Calculated properties

RbKBaSrI6 [R3]
functional: r2SCAN+D4
electron effective mass m*: 0.36 m₀

Ca3BSbO3 [P63/mmc]
functional: r²SCAN
calculated electronic band gap: 2.55 eV

Be2Hg2Se3S [Pm]
functional: PBEsol
calculated electronic band gap: 0.57 eV

CsRbSr2As2 [P4mm]
functional: vdW-DF3-opt1
V/N: 38.3 Å³ per atom

TiNbSi [I4mm]
functional: HSE06
density of electronic states g(E) within roughly 0.2 eV on either side of the Fermi level: 0.693 states/eV per atom
Fermi-surface average of v_F: 3.181 10⁵ m/s

CaAg3Ga [I4mm]
functional: PBEsol
density of electronic states g(E) within roughly 0.2 eV on either side of the Fermi level: 0.427 states/eV per atom

HfZr2C3 [P3m1], +1.6% biaxial strain in the (0001) plane
functional: HSE06
minimum optical phonon frequency ω_min at the Γ point (imaginary modes negative): 86.09 cm-1

Ba3Zr2PbO9 [P-3m1], -0.75% biaxial strain in the (0001) plane
functional: MACE-MPA-0 (machine-learned potential)
elastic strain energy: 1.339 meV per atom
average in-plane stress (σ_xx + σ_yy)/2 (tensile > 0): -1.831 GPa